{"formula": "zirconium orthosilicate (ZrSiO₄)", "sg": "P2₁2₁2", "xc": "MACE-MPA-0 (machine-learned potential)", "formation enthalpy [eV atom⁻¹]": -2.9, "observed": "ZrSiO4 (zircon, I41/amd): formation enthalpy -2033.4 kJ/mol"}
{"formula": "NiCoPd", "sg": "I4mm", "xc": "DFT (PBE)", "magnetization M [μB per atom]": 0.9}
{"formula": "Gd₂Fe₁₄Al₃", "sg": "R3̄m", "xc": "PBE+U", "largest on-site spin moment [μB]": 7.060}
{"formula": "trigonal magnesium arsenide", "xc": "PET-OMAD-S (machine-learned potential)", "remark": "without LO-TO splitting", "highest optical phonon frequency at Γ [cm⁻¹]": 284}